Calculated properties

- an O vacancy with added F near the interface of amorphous SiO2 on amorphous InGaZnO4, 1.3 Å into the amorphous InGaZnO4 from interface 1: HSE06 (remark: one site in one model; a lower structure may be missing; not checked against measurements) Eb(F) referenced to F interstitial 5.1 Å inside a-InGaZnO₄, bound > 0, EF = EV of a-InGaZnO₄ 1.83 eV, EB, positive when bound, relative to interstitial F 5.1 Å deep in amorphous InGaZnO₄, EF at the centre of the amorphous InGaZnO₄ gap 1.83 eV